Simulation summary

Formula; Symmetry; Case; Theory; Remark; Result
(11-20)-oriented rhombohedral LaRbF4 surface; R-3m; slab thickness = 4.2 Å; PET-MAD-S 1.6+D3(BJ) (machine-learned potential); -; surface energy per unit area 0.52 J m-2
(11-20)-oriented rhombohedral SnZnCTe surface; R3m; slab thickness = 3.8 Å; DFT (PBEsol); -; surface energy per unit area 0.31 J m-2
PdAuIn8; C222; -; DFT (PBE); -; average nearest-neighbor distance around Pd (CN = 8) 2.818 angstrom
CuPt-ordered In0.5Ga0.5As; -; point defect As_In^0, 28-atom supercell, referenced to the pure elements; DFT (PBEsol); -; defect formation energy 1.50 eV
LaB5C; P4mm; (110) surface, 14.7 Å film; DFT (LDA); -; vacuum work function 4.88 eV
monoclinic HgZnCd4Te6; Pm; -; PBEsol+D3; -; theoretical E_g 0.60 eV
CdHgSTe; P2; Bi substituting for Te (next to 2 Cd and 2 Hg), 1 in 6; MACE-MPA-0 (machine-learned potential); -; ΔE_sub 0.67 eV
SnSi4C5; R3m; -; PET-OMat-S (machine-learned potential); -; "G_VRH 150.9 GPa; E_VRH 353.1 GPa; elastic stiffness coefficient c11 385.2 GPa; elastic stiffness coefficient c12 82.51 GPa; elastic stiffness coefficient c13 51.16 GPa; elastic stiffness coefficient c33 469.4 GPa"
ordered In0.5Ga0.5Se; -; 2D form; PBEsol+D3; doubtful; CBM depth below vacuum 3.56 eV
Al5GaAs6; P31m; -; GFN1-xTB (tight binding); -; atomic volume 22.0 A^3/atom
trigonal BiNbCl; P3m1; 2D form, 2 ML; PBE+D3(BJ); -; "average nearest-neighbor distance ⟨d_NN⟩ 2.700 angstrom; distance between the outermost atomic planes 11.65 angstrom; average spacing between adjacent layers 7.538 angstrom"
(001)-oriented monoclinic Al4SiO8 surface; C2/m; slab thickness = 14.8 Å; DFT (PBEsol); -; surface energy per unit area 1.87 J m-2